First-principles data

With r2SCAN+U, we obtain for KCoTc₂O₈ (P3̄, no. 147) a Co NQCC (absolute value) of 87.8 MHz, a max. NQR freq. (Co) of 18.8 MHz, an electric field gradient (EFG) Vzz at technetium nuclei of 4.01 ×10²¹ V/m², a (Vxx − Vyy)/Vzz at the Tc site of 0.00, a Tc NQCC (absolute value) of 12.5 MHz and a max. NQR freq. (Tc) of 2.09 MHz.
With r2SCAN+rVV10, we obtain for TlPbInBr₆ (P3̄1c, no. 163) an electric field gradient (EFG) Vzz at thallium nuclei of 0.83 ×10²¹ V/m², a (Vxx − Vyy)/Vzz at the Tl site of 0.00, an electric field gradient (EFG) Vzz at lead nuclei of 5.16 ×10²¹ V/m², a (Vxx − Vyy)/Vzz at the Pb site of 0.00, an electric field gradient (EFG) Vzz at indium nuclei of -0.43 ×10²¹ V/m² and a (Vxx − Vyy)/Vzz at the In site of 0.00.
With r2SCAN meta-GGA, we obtain for Y₂MgZn₁₆ (R3m, no. 160) a lightness in the CIE L*a*b* color space of 83, an a* coordinate in CIELAB color space of -1, a color parameter b* of -4 and a chroma in the CIE L*a*b* colour space of 4.
Calculations on Rb₃CaSn₂Br₉ (P3̄m1, no. 164) with r2SCAN+rVV10 yield a minimum Ca–Br interatomic distance of 2.82 Å, a minimum Sn–Br interatomic distance of 2.87 Å and a minimum Rb–Br interatomic distance of 3.89 Å.
With r2SCAN+rVV10, we obtain for K₃WO(SH)S₃ (Pmn2₁, no. 31) an a-axis hole mass mh,a of 3.6 m_e, a c-axis hole effective mass of 5.8 m_e and an effective hole mass parallel to b of 13 m_e.
With r2SCAN meta-GGA, we obtain for Pt₃Pb₂Se₂ (Cmcm, no. 63) an unscreened Drude plasma energy of 2.45 eV, a smallest principal Drude plasma energy ħω_p of 1.91 eV, a lowest plasmon energy of 11.83 eV, a solar absorptance at zero transmittance of 51 %, a luminous transmittance of a 10 nm thick film of 26 % and a spectral width of the hyperbolic regime of 0.00 eV.
With r2SCAN meta-GGA, we obtain for YNb₄N₆ (Cmcm, no. 63) an interband imaginary permittivity ε″ at 3 eV of 7.5 and an interband imaginary permittivity ε″ at 5 eV of 8.8.
Calculations on YSc2Pt9 (P4/mmm) with r2SCAN meta-GGA yield a mean Bader basin volume V_Bader of Y of 12.0 Å³, a mean Bader basin volume V_Bader of Sc of 9.1 Å³ and a mean Bader basin volume V_Bader of Pt of 18.3 Å³.